[a mean-field microkinetic model on rev-vdW-DF2 (worse than guessing on published processes)] TaSi2 film grown by thermal ALD from successive TaI5, SiH4 and H2 exposures, in that order, on Si-terminated TaSi2(10-12), doses: 10 Pa for 2 s then 100 Pa for 10 s then 100 Pa for 10 s, with 5 s purges (remark: this model missed its lab check; growth from the precursor alone may be false; some by-products' volatility is assumed; saturation is unsure, as dense layers rebuild the surface; no growth of TaSi2; that may be false, as this functional puts deposition too far uphill; the outcome rests on a by-product's vapour pressure, which is very unsure): net Si deposition per ALD cycle at 200 °C = 0.080 atoms/nm², net Ta deposition per ALD cycle at 200 °C = 0.040 atoms/nm²
[a mean-field microkinetic model on RPBE//rev-vdW-DF2 (worse than guessing on published processes)] thermal atomic layer deposition of WSi2 on Si-terminated tetragonal WSi2(112) using W((CH3)3CN)2(N(CH3)2)2 followed by SiH4, doses: 10 Pa for 2 s then 100 Pa for 10 s, with 5 s purges (remark: this model missed its lab check; growth from the precursor alone may be false; the model has no sink for the precursor's carbon, so any that stays limits growth; saturation is unsure, as dense layers rebuild the surface; no growth of WSi2; that may be false, as this functional puts deposition too far uphill): net Si deposition per ALD cycle at 400 °C = 0.00 atoms/nm², net W deposition per ALD cycle at 400 °C = 0.00 atoms/nm²
[a mean-field microkinetic model on RPBE//rev-vdW-DF2 (worse than guessing on published processes)] thermal ALD of TiSi2 on Si-terminated C54-TiSi2(111) from Ti(N(CH3)2)2Cl2, then SiH3N(CH3)2, doses: 10 Pa for 2 s then 100 Pa for 10 s, with 5 s purges (remark: this model missed its lab check; growth from the precursor alone may be false; the model has no sink for the precursor's carbon, so any that stays limits growth; saturation is unsure, as dense layers rebuild the surface; no growth of TiSi2; that may be false, as this functional puts deposition too far uphill): net Si deposition per ALD cycle at 200 °C = 0.00 atoms/nm², net Ti deposition per ALD cycle at 200 °C = 0.00 atoms/nm², net Si deposition per ALD cycle at 300 °C = 0.00 atoms/nm², net Ti deposition per ALD cycle at 300 °C = 0.00 atoms/nm², net Si deposition per ALD cycle at 400 °C = 0.00 atoms/nm², net Ti deposition per ALD cycle at 400 °C = 0.00 atoms/nm²